First-principles data

At the harmonic transition-state theory on r2SCAN+rVV10//rev-vdW-DF2 level, scission of surface-bound Ir(CH2CHCH2)(CO) into surface-bound Ir(CO) and CH2CHCH2 on the Al/Ir termination of IrAl(110) (remark: the same calculation in rev-vdW-DF2 missed its lab check on barriers) shows a 200 °C forward rate constant, log10(k/s⁻¹) of -0.6, a 300 °C forward rate constant, log10(k/s⁻¹) of 1.7, a 400 °C forward rate constant, log10(k/s⁻¹) of 3.3 and a log10 of the reverse reaction rate per site in s⁻¹ at unit coverages and 300 °C of 5.6.
According to harmonic transition-state theory on optB88-vdW//rev-vdW-DF2, the reaction Mo((CH3)3CN)2(N(CH3)2)2* + H* → Mo((CH3)3CN)2(N(CH3)2)* + HN(CH3)2* on Si-terminated Mo3Si(110) (remark: the same calculation in rev-vdW-DF2 missed its lab check on barriers; a lower path, on which other bonds change too, may exist) has a log10(kf/s⁻¹) at 200 °C, per site at unit coverages of 2.7, a log10(kf/s⁻¹) at 300 °C, per site at unit coverages of 4.8, a log10(kf/s⁻¹) at 400 °C, per site at unit coverages of 6.2 and a log10 of the reverse reaction rate per site in s⁻¹ at unit coverages and 300 °C of -4.4.
At the harmonic transition-state theory on rev-vdW-DF2 level, the elementary step CH2CCHCH* + * → CHCHCCH* + H* on Ru(10-15) (remark: this method missed its lab check on barriers) shows a 200 °C forward rate constant, log10(k/s⁻¹) of 8.9, a 300 °C forward rate constant, log10(k/s⁻¹) of 9.6, a 400 °C forward rate constant, log10(k/s⁻¹) of 10.1 and a log10 of the reverse reaction rate per site in s⁻¹ at unit coverages and 300 °C of 5.7.
At the harmonic transition-state theory on RPBE//rev-vdW-DF2 level, the reaction Al(acac)(CH3)* → Al(CH3)* + acac* on Al-terminated θ-CuAl2(001) (acac: acetylacetonate) (remark: the surface itself rearranges) shows a 200 °C forward rate constant, log10(k/s⁻¹) of -0.9, a 300 °C forward rate constant, log10(k/s⁻¹) of 1.5, a 400 °C forward rate constant, log10(k/s⁻¹) of 3.3 and a log10 of the reverse reaction rate per site in s⁻¹ at unit coverages and 300 °C of 4.4.
According to harmonic transition-state theory on optB88-vdW//rev-vdW-DF2, MoO(NH3)Cl(ad) → MoO(NH2)Cl(ad) + H(ad) on β-Mo2N(001) (Mo/N-terminated) (remark: the same calculation in rev-vdW-DF2 missed its lab check on barriers) has a 200 °C forward rate constant, log10(k/s⁻¹) of 1.9, a 300 °C forward rate constant, log10(k/s⁻¹) of 3.7, a 400 °C forward rate constant, log10(k/s⁻¹) of 5.0 and a log10 of the reverse reaction rate per site in s⁻¹ at unit coverages and 300 °C of -0.8.
At the harmonic transition-state theory on optB88-vdW//rev-vdW-DF2 level, the elementary step ScCl3* → ScCl2* + Cl* on Al3Sc(111) (Al/Sc termination, H precoverage 10.3 nm⁻²) (1.16 nm² cell) (remark: the same calculation in rev-vdW-DF2 missed its lab check on clean surfaces' barriers; the barrier may be far too high, as the path may not begin at the reactant's lowest pose; the layer rearranges into a higher form than its reference, and a lower one may exist; may be too fast, as any rise to the separated fragments isn't counted) shows a 200 °C forward rate constant, log10(k/s⁻¹) of 4.1, a 300 °C forward rate constant, log10(k/s⁻¹) of 5.6, a 400 °C forward rate constant, log10(k/s⁻¹) of 6.7 and a log10 γ (reaction probability per gas-phase collision with the surface, no blocking by the layer, 300 °C) of 0.0.
According to harmonic transition-state theory on RPBE//rev-vdW-DF2, the reaction Ti(C2H5)CpCl2* → TiCpCl2* + C2H5* on Al-terminated γ-TiAl(110) (remark: may include the slab's own magnetism; the program warned about an electronic state; the barrier may be far too high, as the path may not begin at the reactant's lowest pose) has a 200 °C forward rate constant, log10(k/s⁻¹) of 3.6, a 300 °C forward rate constant, log10(k/s⁻¹) of 5.4, a 400 °C forward rate constant, log10(k/s⁻¹) of 6.6 and a log10 of the reverse reaction rate per site in s⁻¹ at unit coverages and 300 °C of -3.7.
At the harmonic transition-state theory on rev-vdW-DF2 level, the reaction Ti(CH3C(CH3)O)* → Ti* + CH3C(CH3)O* on Si-terminated C49-TiSi2(021) (axes a < c < b) (remark: this method missed its lab check on barriers; the saddle has no imaginary mode on a rigid slab) shows a 200 °C forward rate constant, log10(k/s⁻¹) of -1.5, a 300 °C forward rate constant, log10(k/s⁻¹) of 0.9 and a 400 °C forward rate constant, log10(k/s⁻¹) of 2.6.
According to harmonic transition-state theory on RPBE//rev-vdW-DF2, SiFCH3(ads) → SiCH3(ads) + F(ads) on Si-terminated CoSi2(111) has a 200 °C forward rate constant, log10(k/s⁻¹) of 4.2, a 300 °C forward rate constant, log10(k/s⁻¹) of 5.7, a 400 °C forward rate constant, log10(k/s⁻¹) of 6.8 and a log10 of the reverse reaction rate per site in s⁻¹ at unit coverages and 300 °C of 5.4.
According to harmonic transition-state theory on RPBE//rev-vdW-DF2, the reaction Al(dmap)I2* → AlI2* + dmap* on Al/Ni-terminated NiAl(110) (dmap: 1-dimethylamino-2-propoxide) (remark: a bond is so stretched that an adsorbate may be little more than its pieces; the barrier may be far too high, as the path may not begin at the reactant's lowest pose; DFT didn't follow the whole path; the reactant is unbound in this method, so this means little) has a 200 °C forward rate constant, log10(k/s⁻¹) of 6.3, a 300 °C forward rate constant, log10(k/s⁻¹) of 7.6 and a 400 °C forward rate constant, log10(k/s⁻¹) of 8.5.
At the harmonic transition-state theory on rev-vdW-DF2 level, the decomposition of chemisorbed or physisorbed CH3CN to surface-bound CH2CN and H on Co/Si-terminated CoSi(100) (remark: this method missed its lab check on barriers) shows a 200 °C forward rate constant, log10(k/s⁻¹) of 2.6, a 300 °C forward rate constant, log10(k/s⁻¹) of 4.4, a 400 °C forward rate constant, log10(k/s⁻¹) of 5.6, a log10 of the reverse reaction rate per site in s⁻¹ at unit coverages and 300 °C of 8.2 and a common logarithm of the reaction probability per molecule striking the surface from the gas at 300 °C of -1.1.
At the harmonic transition-state theory on RPBE//rev-vdW-DF2 level, the elementary step CH3CHC(O)CHCHCHCH* + * → CH3CHC(O)CHCHCHC* + H* on Rh(111) shows a 200 °C forward rate constant, log10(k/s⁻¹) of 9.8, a 300 °C forward rate constant, log10(k/s⁻¹) of 10.4, a 400 °C forward rate constant, log10(k/s⁻¹) of 10.9 and a log10 of the reverse reaction rate per site in s⁻¹ at unit coverages and 300 °C of 8.6.